- rutile titanium dioxide, (V_{O} + Mg_{Ti}) complex, charge +1, spin 1/2, about C1 symmetry, nucleus: Ti with 6 O at 1.86 to 2.04 Å, 4.51 Å from the atom with the most spin: HSE06 (remark: this charge is never the stable one) A_iso(⁴⁷Ti) -0.30 MHz, A_dip(⁴⁷Ti) (A∥ = A_iso + 2A_dip) -0.11 MHz, nuclear quadrupole coupling constant CQ of ⁴⁷Ti -22.4 MHz, electric field gradient asymmetry parameter 0.22, atomic spin population (Voronoi partitioning) 0.001 electrons, d-orbital spin population in the atom's PAW sphere 0.001 electrons